Ta8Nb2Au in C2/m by r²SCAN → cell volume per atom 17.9 Å3/atom
Ba3Sc2Bi4 in C2/m by r2SCAN+rVV10 → cell volume per atom 38.8 Å3/atom
Ba1 Pt1 Sr4 in C2/c, No. 15 by r²SCAN → cell volume per atom 49.4 Å3/atom
Cr1 Rh7 in Fm-3m, No. 225 by r²SCAN → cell volume per atom 13.7 Å3/atom
Co4 O8 Te1 in P-1, No. 2 by r2SCAN+U → cell volume per atom 11.6 Å3/atom
K3Sm2ErTe6 in C2/m by r2SCAN+rVV10 → cell volume per atom 35.4 Å3/atom
Ce1 O6 V2 Zr1 in R3, No. 146 by r2SCAN+U → cell volume per atom 12.2 Å3/atom
Ag1 Rb1 S3 in C2/c, No. 15 by r2SCAN+rVV10 → cell volume per atom 25.9 Å3/atom
Ca3 Ge1 Se4 in Pmm2, No. 25 by r2SCAN+rVV10 → cell volume per atom 25.2 Å3/atom
Hg2ReBr8 in C2/m by r2SCAN+rVV10 → cell volume per atom 30.5 Å3/atom
Ag2 Br8 Cs1 Mn1 in P-1, No. 2 by r2SCAN+U+rVV10 → cell volume per atom 29.6 Å3/atom
BaCu2Ga3 in Cmcm by r²SCAN → cell volume per atom 18.6 Å3/atom